First-principles data

| Formula | Space group | Case | Functional | Remark | Result |
|---|---|---|---|---|---|
| Sb1 Sc1 Se2 Te1 | - | neutral tellurium monovacancy (next to 3 Sb) in a sheet, cell size N_atoms = 30 | HSE06 | doubtful | ionization potential 5.12 eV |
| (001) Br2 K2 O1 Rb2 surface | I4/mmm, No. 139 | 8.6 Å thick film | HSE06 | - | ionization potential 3.38 eV |
| Ca1 Ga1 Pt1 | P-6m2, No. 187 | - | PET-MAD-S 1.6 (machine-learned potential) | - | bulk modulus K 70 GPa |
| (110) Li4 O5 U1 surface | I4/m, No. 87 | 18.9 Å thick film | sX-LDA | - | E_vac − E_CBM 3.06 eV |